DFT results

Calculations on a 2D sheet of monoclinic CrMnSe4 in P2/m (1 layer) with HSE yield a work function of 6.1 eV. Calculations on tetragonal Au8Sn (001) in I4/mmm (4.1 Å film) with r²SCAN yield a work function of 5.1 eV. Calculations on orthorhombic VMo2 (001) in Cmcm (13.0 Å film) with GGA-PBEsol yield a work function of 4.6 eV. Calculations on rhombohedral Au2Cu3InSn6 (11-20) in R-3 (7.5 Å film) with r²SCAN yield a work function of 4.4 eV. Calculations on the (001) surface of Pt5PdCu6 in P2/m (19.5 Å film) with GGA-PBEsol yield a work function of 5.4 eV. With vdW-DF3-opt1, we obtain for the (100) surface of Pd2CuIn in I4/mmm (10.1 Å film) (remark: doubtful) a work function of 4.7 eV. With HSE, we obtain for orthorhombic Mg8Ag2In (010) in Imm2 (7.1 Å film) a work function of 3.6 eV. Calculations on tetragonal TaCu2Al (110) in P4mm (8.0 Å film) with r2SCAN+SOC yield a work function of 4.5 eV. With GGA-PBEsol, we obtain for tetragonal WRh (110) in P4/mmm (7.7 Å film) a work function of 4.7 eV. With GGA-PBEsol, we obtain for a thin film exposing the (101) face of NiAu2Zn3 (about 9 Å thick (on the ordered crystal's own axes)) a work function of 4.5 eV. Calculations on a thin film exposing the (100) face of LaCoNiAs2 (about 8 Å thick) with GGA-PBEsol yield a work function of 4.0 eV. Calculations on tetragonal EuRh2Ge2 (100) in I4/mmm (6.2 Å film) with HSEsol yield a work function of 4.1 eV. Calculations on the (10-10) surface of Ag5Al in P-3m1 (10.0 Å film) with r²SCAN yield a work function of 4.2 eV. Calculations on the (001) surface of YNi4P2 in P42/mnm (7.1 Å film) with GGA-PBEsol yield a work function of 4.3 eV. With HISS, we obtain for tetragonal Pt5PdCu4 (101) in P4/mmm (10.8 Å film) a work function of 5.0 eV. With r²SCAN, we obtain for a thin film exposing the (0001) face of Pd3Ni (about 9 Å thick, with Zn for the outermost Pd) a work function of 4.7 eV. Calculations on rhombohedral TaWMo4Al2 (11-20) in R-3m (6.6 Å film) with GGA-PBEsol yield a work function of 4.8 eV. Calculations on rhombohedral SrIrRh2Ga4 (10-10) in R-3m (4.8 Å film) with r²SCAN (remark: doubtful: the cells may differ in a second way, such as a distortion that only some of them made, so their differences needn't come from the stated change) yield a work function of 4.0 eV. With HISS, we obtain for a (101) film of Ag6Al (about 9 Å thick ({771} on the underlying cubic axes), with Cu for the outermost Ag) a work function of 4.1 eV. With r2SCAN+rVV10, we obtain for monoclinic MoNiB2 (010) in P2_1/m (4.5 Å film) a work function of 5.0 eV. Calculations on the (001) surface of BaPtGa in P213 (13.6 Å film) with r²SCAN yield a work function of 2.9 eV. With r²SCAN, we obtain for the (11-20) surface of NaZrS2 in R-3m (3.6 Å film) a work function of 3.4 eV. With mBEEF, we obtain for a 2D sheet of rhombohedral HfBiTe in R-3m (2 layers) a work function of 5.1 eV. Calculations on the (100) surface of Rh3BSn in P4/mbm (11.4 Å film) with HSE yield a work function of 4.3 eV. Calculations on tetragonal Ta3Nb4 (110) in I4/mmm (4.6 Å film) with HSE yield a work function of 4.5 eV. Calculations on the (110) surface of Fe2CoPd3 in P4/mmm (11.2 Å film) with GGA-PBEsol yield a work function of 4.7 eV. Calculations on tetragonal Pt4Au (100) in I4/m (9.4 Å film) with HISS yield a work function of 5.5 eV. With HSE, we obtain for tetragonal Ti2ZnAl (110) in P4/mmm (5.9 Å film) a work function of 3.8 eV. Calculations on the (100) surface of LaHf2Ir2 in I4/mmm (8.9 Å film) with r²SCAN yield a work function of 3.6 eV. Calculations on monoclinic Sc6O5 (010) in C2/m (14.1 Å film) with GGA-PBEsol yield a work function of 2.9 eV. Calculations on a (001) film of TaRh2 (about 12 Å thick, with Ni for the outermost Rh) with HSE yield a work function of 3.8 eV. With HSE, we obtain for orthorhombic Mn2Co3Al (100) in Cmmm (7.9 Å film) a work function of 4.2 eV.